Simulation summary

With r2SCAN on r2SCAN+rVV10 geometries, we obtain for a Cl atom (in Cl4W; bonded to W, and to Ru of the surface) of reacted WCl6 (split into Cl4W (on Al and Ru) and 2 × Cl (on Al and Ru)) on RuAl(110) (clean surface) (surface coverage 1.00 nm⁻²) (remark: other products may be lower) a Bader charge on Cl in the ground state of -0.50 e, a net Bader charge of the core-ionized chlorine atom, core-hole charge included of -0.01 e and a number of electrons gained by the adsorbate on core-hole formation from Bader analysis, which overestimates the charge transfer of 0.74. Calculations on a Cl atom (bonded to Si of the surface) of reacted GeCl4 (split into Cl3Ge (on Ge) and Cl (on Si)) on Si0.5Ge0.5(100)-(2×1) slab whose dimer atoms each carry one H (surface coverage 0.82 nm⁻²) with r2SCAN on r2SCAN+rVV10 geometries (remark: one random arrangement of the alloy; other products may be lower) yield a Bader charge on Cl in the ground state of -0.76 e, a net Bader charge of the core-ionized chlorine atom, core-hole charge included of -0.04 e and a number of electrons gained by the adsorbate on core-hole formation from Bader analysis, which overestimates the charge transfer of 0.22. Calculations on a Cl–H defect pair (Cl(O)–H(i)) in baddeleyite (ZrO2) (charge 0, on the O site with 3 Zr at 2.05 to 2.16 Å, atom: Cl with 5 Zr at 2.44 to 3.19 Å and 9 O at 2.56 to 3.02 Å, part of the defect) with DFT-r2SCAN yield a ground-state Bader charge of Cl of -0.69 e. Calculations on a surface Cl atom (bonded to Si; 0.4 Å below the surface's top heavy atom; one of 4 alike) of (101) face of alpha-cristobalite (SiO2) bearing 4.9 chlorine atoms per square nanometer with r2SCAN on r2SCAN+rVV10 geometries yield a Bader charge on Cl in the ground state of -0.75 e and a net Bader charge of the core-ionized chlorine atom, core-hole charge included of 0.04 e. With r2SCAN on r2SCAN+rVV10 geometries, we obtain for a Cl atom (bonded to Hf, and to 3 Mo of the surface; one of 2 alike) of intact adsorbed HfCp2Cl2 on bare Mo(110) (coverage 0.89 per nm²) (remark: at best metastable, as a reacted form is lower) a Bader charge on Cl in the ground state of -0.72 e, a net Bader charge of the core-ionized chlorine atom, core-hole charge included of -0.17 e, a number of electrons gained by the adsorbate on core-hole formation from Bader analysis, which overestimates the charge transfer of 0.59 and a highest minus lowest initial-state Cl 2p3/2 core-level shift (CLS) among like atoms of 0.09 eV. With r2SCAN on r2SCAN+rVV10 geometries, we obtain for a Cl atom (bonded to Zr) of intact adsorbed ZrCl4 on pristine monoclinic HfO2(-111) (surface coverage 0.76 nm⁻²) (remark: partly dissociated, with a bond stretched by over 18%) a Bader charge on Cl in the ground state of -0.61 e, a net Bader charge of the core-ionized chlorine atom, core-hole charge included of 0.10 e and a number of electrons gained by the adsorbate on core-hole formation from Bader analysis, which overestimates the charge transfer of 0.26. Calculations on a Cl atom (bonded to H, and to Al of the surface; donating an H bond to F) of intact adsorbed HCl on a-Al2O3 (7.2 F/nm²) (surface coverage 0.90 nm⁻²) with r2SCAN on r2SCAN+rVV10 geometries (remark: one small patch, and a learned potential made the glass; the surface is metastable, as it has a lower form; a bond of the surface opens) yield a Bader charge on Cl in the ground state of -0.51 e, a net Bader charge of the core-ionized chlorine atom, core-hole charge included of 0.16 e and a number of electrons gained by the adsorbate on core-hole formation from Bader analysis, which overestimates the charge transfer of 0.17. Calculations on a Cl atom (bonded to F) of gaseous chlorine monofluoride (ClF) (free molecule) with r2SCAN on r2SCAN+rVV10 geometries yield a Bader charge on Cl in the ground state of 0.40 e and a net Bader charge of the core-ionized chlorine atom, core-hole charge included of 0.99 e. With DFT-r2SCAN, we obtain for an interstitial Cl atom in TaN (P-62m, #189) (alternative low-energy site, Cl kicks out a host N atom and occupies its site, coordinated by 5 Ta and 6 N, 0.16 Å from the nearest ideal N position, with host N displaced off-lattice) a partial charge on chlorine from Bader analysis of -0.90 e and a QTAIM atomic basin volume of Cl of 13.6 Å^3. Calculations on a Cl atom (in Cl2HMoO; bonded to Mo; one of 2 alike) of reacted MoO2Cl2 (split into Cl2HMoO (with H from the slab, on Si) and O (on Si)) on H/Si(100)-(2×1) (1 ML, one H per dimer atom) (surface coverage 0.85 nm⁻²) with r2SCAN on r2SCAN+rVV10 geometries (remark: other products may be lower) yield a Bader charge on Cl in the ground state of -0.49 e. With r2SCAN on r2SCAN+rVV10 geometries, we obtain for a Cl atom (bonded to Si of the surface; Cl-surface Si 2.02 Å; one of 3 alike) of the adsorbed product of the step HfCl3* → HfCl2* + Cl* (earlier: HfCl4 dissociates at its bond to Cl) on bare β-Si3N4(0001) (coverage 0.67 per nm²) (remark: the surface is metastable, as it has a lower form; the product may have lower forms) a Bader charge on Cl in the ground state of -0.74 e, a net Bader charge of the core-ionized chlorine atom, core-hole charge included of 0.03 e, a number of electrons gained by the adsorbate on core-hole formation from Bader analysis, which overestimates the charge transfer of 0.22 and a highest minus lowest initial-state Cl 2p3/2 core-level shift (CLS) among like atoms of 0.22 eV. With DFT-r2SCAN, we obtain for Cl migration by the interstitial mechanism in NiSi (Pnma) (at rest Cl takes a site of Si and pushes that atom out, at the highest saddle for diffusion along [100], Cl next to 2 Ni and 2 Si, host Si displaced off the lattice sites) a partial charge on chlorine from Bader analysis of -0.80 e and a QTAIM atomic basin volume of Cl of 14.6 Å^3. With r2SCAN on r2SCAN+rVV10 geometries, we obtain for a Cl atom (bonded to 3 Cu of the surface) of the adsorbed product of the step MoOCl4 → MoOCl3* + Cl* on uncovered (111) face of copper (surface coverage 1.14 nm⁻²) (remark: may be in another magnetic state; the product may have lower forms) a Bader charge on Cl in the ground state of -0.51 e, a net Bader charge of the core-ionized chlorine atom, core-hole charge included of -0.01 e and a number of electrons gained by the adsorbate on core-hole formation from Bader analysis, which overestimates the charge transfer of 0.56. Calculations on a Cl atom (in Cl3MoO; bonded to Mo, and to Al of the surface; Cl-Mo 2.42 Å, Cl-surface Al 2.39 Å; one of 2 alike) of reacted MoOCl4 (split into Cl3MoO (on Al and Ni) and Cl (on Al and Ni)) on NiAl(110) (clean surface) (surface coverage 1.08 nm⁻²) with r2SCAN on r2SCAN+rVV10 geometries (remark: other products may be lower) yield a Bader charge on Cl in the ground state of -0.69 e, a net Bader charge of the core-ionized chlorine atom, core-hole charge included of -0.09 e, a number of electrons gained by the adsorbate on core-hole formation from Bader analysis, which overestimates the charge transfer of 0.63 and a highest minus lowest initial-state Cl 2p3/2 core-level shift (CLS) among like atoms of 0.09 eV. With DFT-r2SCAN, we obtain for interstitial Cl diffusion in AlIr (Pm-3m, #221) (rate-limiting transition state for 3D diffusion, Cl with 4 Al and 2 Ir neighbors) (remark: the real crystal is probably full of vacancies, unlike this ideal one) a partial charge on chlorine from Bader analysis of -1.05 e and a QTAIM atomic basin volume of Cl of 14.0 Å^3. With r2SCAN on r2SCAN+rVV10 geometries, we obtain for a Cl atom (bonded to Zr; accepting an H bond from N; one of 4 alike) of intact adsorbed ZrCl4 on AlN(0001) with NH3 adsorbed on a quarter of the first-layer Al atoms and NH2 on all the others (surface coverage 1.00 nm⁻²) (remark: the slab has an unscreened polarization field) a Bader charge on Cl in the ground state of -0.67 e, a net Bader charge of the core-ionized chlorine atom, core-hole charge included of 0.04 e, a number of electrons gained by the adsorbate on core-hole formation from Bader analysis, which overestimates the charge transfer of 0.19 and a highest minus lowest initial-state Cl 2p3/2 core-level shift (CLS) among like atoms of 0.34 eV.